First-principles data

formula  space group  case  method  remark  result
Nb14MoRh  P4/mmm  -  WC  -  density of states within about 0.4 eV of the Fermi level 1.062 states/eV per atom
Ba3MnSb2O6  P-3  K on the Ba site (9-fold site), 1 in every 9 substituted  BEEF-vdW  -  density of states within about 0.4 eV of the Fermi level 0.211 states/eV per atom; spin polarisation near the Fermi level 6.55 %; net spin moment of the cell 12.71 μB; largest spin moment on one atom 4.322 μB
Mg4Sc5Au  P4/mmm  Ag on the Mg site (8-fold site), 1 in every 16 substituted  HSE06  -  density of states within about 0.4 eV of the Fermi level 0.648 states/eV per atom
PdGaO2  P6_3/mmc  -  r²SCAN  -  density of states within about 0.4 eV of the Fermi level 0.135 states/eV per atom
ZrNbFe4  F-43m  -  mBEEF  -  density of states within about 0.4 eV of the Fermi level 0.857 states/eV per atom; spin polarisation near the Fermi level -20.79 %; largest spin moment on one atom 1.993 μB
Zr3NbAl12  P4mm  Ge on the Al site (site 2 of 8), 1 in every 24 substituted  r²SCAN+D3(BJ)-ATM  -  density of states within about 0.4 eV of the Fermi level 0.301 states/eV per atom
Nb2PdAl3  P6_3/mmc  -  PBEsol  -  density of states within about 0.4 eV of the Fermi level 0.434 states/eV per atom
BaPd4Bi2  P4_2/mnm  Sb on the Bi site, 1 in every 8 substituted  vdW-DF3-opt2  -  density of states within about 0.4 eV of the Fermi level 0.568 states/eV per atom
PtIn  Pm-3m  -  PBEsol  -  density of states within about 0.4 eV of the Fermi level 0.368 states/eV per atom
TiPd5Si  P4/mmm  neutral Ti-on-Si antisite defect, calculated in a cell of 28 atoms  TASK  -  density of states within about 0.4 eV of the Fermi level 0.328 states/eV per atom
MnRu3In4Sn4  P4  -  r²SCAN  -  density of states within about 0.4 eV of the Fermi level 0.608 states/eV per atom; spin polarisation near the Fermi level -3.12 %; largest spin moment on one atom 3.523 μB
MgPt5Ga  P4/mmm  -  HISS  -  density of states within about 0.4 eV of the Fermi level 0.526 states/eV per atom
SrAu4ZnIn  I-4m2  -  HSE06  -  density of states within about 0.4 eV of the Fermi level 0.286 states/eV per atom
Co2Pt3Cu3  R3m  Ga on the Co site (next to 6 Co and 6 Cu), dopant: Ga, 25%  r²SCAN  -  density of states within about 0.4 eV of the Fermi level 0.694 states/eV per atom; spin polarisation near the Fermi level -25.73 %; net spin moment of the cell 6.518 μB; largest spin moment on one atom 2.122 μB
Nb4Cr4CN3  Amm2  Cl on the N site (site 2 of 2), 1 in every 6 substituted  OFR2  -  density of states within about 0.4 eV of the Fermi level 0.434 states/eV per atom
RuRh5Pd2  I4/mmm  -  rev-vdW-DF2  -  density of states within about 0.4 eV of the Fermi level 1.272 states/eV per atom
Ba2Mg4Sn3Sb  P-4m2  neutral Sn interstitial, calculated in a cell of 40 atoms  optB88-vdW  doubtful  density of states within about 0.4 eV of the Fermi level 0.238 states/eV per atom
GdAuCu4  F-43m  neutral Cu-on-Au antisite, 24-atom cell  HLE17  -  density of states within about 0.4 eV of the Fermi level 1.157 states/eV per atom; spin polarisation near the Fermi level -67.77 %; net spin moment of the cell 28.84 μB; largest spin moment on one atom 6.595 μB
Mo3ReS4Se4  Imm2  -  LDA  -  density of states within about 0.4 eV of the Fermi level 0.241 states/eV per atom
Nb2W2Ge3Si5  Pmm2  Sb substituting for Ge (site 2 of 3), 1 in 6  GAM  -  density of states within about 0.4 eV of the Fermi level 0.262 states/eV per atom
MoAl4  Cm  Cu on the Mo site (10-fold site), 1 in every 6 substituted  PBEsol  -  density of states within about 0.4 eV of the Fermi level 0.334 states/eV per atom
NbZn2Ga  P4/mmm  neutral Zn-on-Nb antisite defect, calculated in a cell of 32 atoms  r²SCAN  -  density of states within about 0.4 eV of the Fermi level 0.259 states/eV per atom
NbMoNi2Al4  P-4m2  neutral Al-on-Ni antisite defect, calculated in a cell of 32 atoms  PBEsol  -  density of states within about 0.4 eV of the Fermi level 0.791 states/eV per atom
Ca2Pt3AgGe4  P-4m2  -  LDA  -  density of states within about 0.4 eV of the Fermi level 0.456 states/eV per atom
1T-VS2  -  Al on the vanadium site, dopant: Al, 11.1%  r²SCAN+SOC  -  density of states within about 0.4 eV of the Fermi level 0.457 states/eV per atom; net spin moment of the cell 7.17 μB; largest spin moment on one atom 1.223 μB; largest orbital moment on one atom, in size 0.016 μB
MoCu  P4/mmm  -  HSE12s  -  density of states within about 0.4 eV of the Fermi level 0.538 states/eV per atom
Hf3Si2  P4/mbm  -  vdW-DF-cx  -  density of states within about 0.4 eV of the Fermi level 0.665 states/eV per atom
Ba2Mg6Si3  P-62m  -  r²SCAN  -  density of states within about 0.4 eV of the Fermi level 0.357 states/eV per atom
W2Ru5Ir  I4/mmm  neutral Ru-on-W antisite defect, calculated in a cell of 32 atoms  PBEsol  -  density of states within about 0.4 eV of the Fermi level 0.843 states/eV per atom
Nb3Cu  P4/nmm  neutral Nb vacancy (next to 5 Cu and 4 Nb), 32-atom cell  r²SCAN  -  density of states within about 0.4 eV of the Fermi level 0.921 states/eV per atom
Zr2TiGaC  Cmcm  -  TM  -  density of states within about 0.4 eV of the Fermi level 0.745 states/eV per atom
La5SnGe2  Fmmm  neutral Sn vacancy, calculated in a cell of 32 atoms  SOGGA  -  density of states within about 0.4 eV of the Fermi level 1.206 states/eV per atom